nitrogen incorporated in place of oxygen in the amorphous InGaZnO4 network, originally four-coordinate O site, 1.89 Å to Ga, 2.07 Å to Zn, 2.13 Å to In, 2.15 Å to Zn, Fermi level at the bottom of the conduction band, ½N2 and ½O2 as references by DFT-HSE06 (remark: a learned potential made the glass; not checked against measurements, and a related check on crystals missed; one site in one model) => defect formation energy E^f[X^q] for q = +1 5.31 eV, defect formation energy E^f[X^q] for q = -1 4.04 eV
hydroxylated monoclinic HfO2(-111), with 2.3 terminal OH and 2.3 bridging OH per nm², band of the torsion of CH3 bonded to Si (one mode per cell) at the reacting site after the step O-H* + SiMe2(NMe2)2 → O-SiMe2(NMe2)* + HNMe2, 1.3 nm² cell by DFT-PBEsol (remark: not checked against measurements; the product may have lower forms; less sure, as it couples to atoms that were held; rough, from few k-points) => integrated IR absorption intensity per cell, summed over both in-plane polarisations 11 km/mol
amorphous SiO2 surface bearing 4.1 OH groups per nm², reaction C6H15OSi* + H* → C6H16OSi at a full inhibitor layer of butyl(dimethylamino)dimethylsilane (bound by SiMe2(nBu)(NMe2) + H* → SiC6H15* + C2H7N; 2.1 per nm²), 1.45 nm² surface unit cell by transition-state theory on r²SCAN+rVV10 (remark: this method missed its lab check on layers' densities and losses; one patch of a glass that a learned potential made; the slab has a lower form; with estimated vibrations) => E_a,des of the gaseous product at 250 °C (Arrhenius) 0.84 eV, log10 A (s⁻¹) for desorption of the gaseous product at 250 °C 17.9, log10(k_des/s⁻¹) of the gaseous product at 250 °C 9.9
diamond cubic Si (space group Fd-3m), Zn on Si's site next to interstitial F, charge 0, spin 1/2, about Cs symmetry, nucleus: Si with 4 Si at 2.36 Å, 3.7 Å from the atom with the most spin, mean of 2 alike by PBEsol on HSE06 geometries => atomic spin population (Voronoi partitioning) 0.023 electrons